Calculations on Sc4CoAg3 in P4/mmm (uniaxially strained by +2.4% along [001]) with GGA-PBEsol yield a volume of 18 Å³/atom.

With GGA-PBEsol, we obtain for MnIrCoGe in F-43m a volume of 13 Å³/atom.